Formula	Symmetry	Case	Method	Remark	Result
cubic Na₂MoO₄	-	-1% isotropic strain within the (001) plane	CHGNet 0.3.0 (machine-learned potential)	-	energy relative to the unstrained cell 0.771 meV/atom; mean in-plane stress, positive in tension -0.840 GPa
Y₂CoGe₂O₈	P1, no. 1	-	PBE+U	-	net moment 0.00 μB/atom
Fe₁₃Sn₃	Pm-3m, no. 221	-	TPSS	doubtful: it includes the strain energy of another functional's geometry	energy of formation 0.02 eV/atom
YAl₃Ga₂N₆	P3m1, no. 156	-	HSE06	-	calculated smallest direct gap 2.219 eV
ZrNbSi₄	C2/m, no. 12	-	PBEsol	-	volume 15.5 Å³/atom
Ti₂NbVSi₄	Pmmm, no. 47	-3% isotropic strain within the (001) plane	PBE	-	lattice constant a 3.408 Å; lattice constant b 4.266 Å; lattice constant c 7.789 Å; density 5.160 g/cm³; mean distance to the nearest neighbour 2.566 Å; shortest distance from Si to its first shell of neighbours 2.530 Å
SnGeSSe3	P3m1	-1% uniaxial strain along [1-100]	PET-MAD-S 1.6+D3(BJ) (machine-learned potential)	-	volume 23.6 Å³/atom
NaAgClBr	R3m, no. 160	+3% isotropic strain within the (0001) plane	PBE+D3	-	calculated smallest direct gap 2.511 eV
SnTe₂	Fd-3m, no. 227	-3% isotropic strain within the (001) plane	AM05	-	density of states within about 0.4 eV of the Fermi level 0.598 states/eV per atom
Hf₆S₁₀TeSe	-	freestanding sheet, strained +2% along both in-plane axes	PBE	-	ionization energy 5.86 eV
Hg₄SnSe₄Te	R3m, no. 160	keeping the Cd₄SnSe₄Te lattice	PBE	-	mean distance to the nearest neighbour 2.871 Å; mean distance from the Hg site to its 6 nearest neighbours 2.935 Å
MgZnSn4O10	Amm2	+2% biaxial strain in the (001) plane	PBEsol	doubtful	hole mass (harmonic mean over directions) 1.670 m_e
HfZrSe₄	-	freestanding sheet, uniaxial ε = -1.5% along the shortest lattice translation	PBEsol	-	transverse strain in the plane 0.294 %
Zr₂WMoN₄	Cm, no. 8	-0.5% isotropic strain within the (001) plane	PBEsol	-	density of states within about 0.2 eV of the Fermi level 0.313 states/eV per atom; energy relative to the unstrained cell 1.220 meV/atom; mean in-plane stress, positive in tension -3.351 GPa
Mg₂HgSeTe₂	I-4m2, no. 119	-	PBEsol	-	lowest optical phonon at the zone centre (negative if imaginary) 28.62 cm⁻¹
SiGe	Pmna, no. 53	strained +4.5% in shear between [100] and [010]	Tersoff (force field)	-	energy relative to the unstrained cell 5.384 meV/atom; shear stress 1.792 GPa
PtCu₃As₂	P-4m2, no. 115	-	LDA	-	volume 14.2 Å³/atom
ScInN₂	P4/mmm, no. 123	+1% [110] uniaxial strain, lateral dimensions fixed	PBEsol	without LO-TO splitting	top optical phonon 505 cm-1
Cd3Hg2S3Se2	R3m	-	PET-MAD-S 1.6+D3(BJ) (machine-learned potential)	without LO-TO splitting	top optical phonon 288 cm-1
GeSi₂	C2/m, no. 12	+3% isotropic strain within the (001) plane	PBEsol	without LO-TO splitting	top optical phonon 473 cm-1
InNaO	P4/mmm	-1% biaxial strain in the (001) plane	PBE	-	calculated band gap 0.00 eV
BeZnSeTe	P3m1, no. 156	-	optB88-vdW	-	mean electron mass 0.14 m_e
Ag2CuSn	Pm	+0.8% uniaxial strain along [010]	PET-MAD-S 1.6 (machine-learned potential)	-	volume 17.3 Å³/atom
MgAu₂CrF₇	Imma, no. 74	-	PBE+U	-	volume 14.6 Å³/atom
TiMo2S4Se2	-	sheet, on the lattice of TiSn2S4Se2	WC	doubtful: the gap is so narrow that the bands may be crossed or inverted	calculated smallest direct gap 0.174 eV
Cd₄Mg₂S₃Se₃	P3m1, no. 156	-	PBEsol+U	-	hole mass (harmonic mean over directions) 0.385 m_e
CsBiO2	C2/c	-	PBE+D3(BJ)	-	calculated smallest direct gap 2.360 eV
TaNbN₂	C2/m, no. 12	uniaxial [100] strain of -2.4%	r²SCAN	-	volume 10.7 Å³/atom
Zn2SSe	Ima2	-	PBEsol	-	energy relative to the R3m order -1.317 meV/atom
InSe	-	sheet, +1% biaxial strain in its plane	CHGNet 0.3.0 (machine-learned potential)	-	energy relative to the unstrained cell 0.618 meV/atom; mean in-plane stress, positive in tension 0.242 N/m
CuScO₂	P4/mmm, no. 123	-	AM05	-	energy of formation -1.88 eV/atom
ZnSnCl₆	-	freestanding sheet	r²SCAN	doubtful	hole mass (harmonic mean over directions) 2.791 m_e